First-principles data

Within r2SCAN+rVV10, P42/nmc tetragonal HfO2, Mg on 6.25% of cation sites, compensating O vacancies on 3.12% of O sites (epitaxially strained to the (001) plane of the polar phase at -2% biaxial strain, in its own lowest-energy orientation, single Hf30Mg2O62 SQS) (remark: not checked against measurements; the tetragonal cell is distorted, and is tetragonal only on average) is found to have a shortest edge of the pseudocubic cell of 4.923 Å, a middle edge of the pseudocubic cell of 5.100 Å and a longest edge of the pseudocubic cell of 5.160 Å. the intermediate of H2O2-mediated oxidation of the Si–Ge bond of Si(GeH3)(OH)2–GeH3, a cluster model of SiGe, in water (2 further explicit waters, etchant at 1 mol/L, multistep oxidation; at this point: adduct) was studied in ωB97M-V/SMD//B3LYP-D4, where its Si-Ge Wiberg bond order (bond to the leaving group) equals 0.78, its intrinsic atomic orbital charge on the central Si equals 1.21 e and its intrinsic atomic orbital charge on the leaving Ge equals 0.09 e. Within HSE06 ΔSCF on r2SCAN geometries, a Hf–Y defect pair (Hf_{La}–Y_{La}) in hexagonal La2O3 (charge +1, on the O site with 4 La at 2.37 to 2.45 Å, atom: Hf with 6 O at 2.10 to 2.17 Å, part of the defect) (remark: such values missed their lab check, which had only other elements; the frozen core may make Hf's shifts 10 to 20% too large) is found to have a core-level Hf 4f binding-energy shift (relative to Hf on La's site at charge +1) of -0.04 eV. Within rev-vdW-DF2, subsurface interstitial B under the Si-terminated MnP-type RhSi(011) surface (cell axes with b < a < c, 1.3 B/nm², most stable site within the top 2.15 Å) (remark: metastable, as a structure with a displaced host atom lies lower) is found to have a vibrational frequency of B in the fixed host (lowest of three modes) of 347 cm⁻¹, a vibrational frequency of B in the fixed host (middle of three modes) of 493 cm⁻¹ and a vibrational frequency of B in the fixed host (highest of three modes) of 552 cm⁻¹. Within rev-vdW-DF2, the band of the antisymmetric C-H stretch of CH3 bonded to Pt (6 modes per cell) at the reacting site after the step Pt(MeCp)Me3 → C9H15Pt* + H* (Pt(MeCp)Me3 dissociates at a C-H bond of the ring's methyl) on uncovered (111) face of iridium (simulation cell of 1.0 nm²) (remark: the product may have lower forms) is found to have a mean length of the stretching bonds of 1.100 Å. Within HSE06 ΔSCF on r2SCAN+rVV10 geometries, a Mo atom (bonded to O and 4 Cl, and to O of the surface) of intact adsorbed MoOCl4 on bare monoclinic HfO2(-111) (coverage 0.76 per nm²) (remark: not checked against measurements; less sure, as electrons probably drifted into a level that the hole pulls down; less sure for a transition metal in a compound) is found to have a core-level Mo 3d5/2 binding-energy shift (relative to Mo bonded to O and 4 Cl in gaseous MoOCl4) of -2.02 eV. Dysprosium-site nickel in Dy2O3 (Ia-3) (at the 8a Wyckoff position with 6 O nearest neighbours, average distance 2.28 Å) was studied in DD-RSH-CAM (remark: this method missed its lab check on levels), where its zero phonon line (electron capture at charge 0) equals 4.62 eV, its relaxation energy (electron capture at charge 0) equals 1.26 eV, its mean phonon energy (electron capture at charge 0) equals 65 meV, its lower bound on the Huang Rhys factor (electron capture at charge 0) equals 19.5, its classical barrier to nonradiative capture (electron capture at charge 0) equals 2.23 eV and its emission peak if radiative (electron capture at charge 0) equals 3.35 eV. Within GGA-PBEsol, N diffusion along the coincidence-site-lattice interface between Cu(111) and O-terminated α-quartz SiO2(0001) (periodic interface cell with 4:1 surface cells, 0° between the lattices, SiO2 strain 2.8% × 2.8%) (remark: the same calculation in r2SCAN missed its lab check; an idealized interface; some host atoms leave their sites in the lowest form) is found to have a migration barrier of the interstitial N (along [-101]) of 0.53 eV and a migration barrier of the interstitial N (along [1-21]) of 0.53 eV.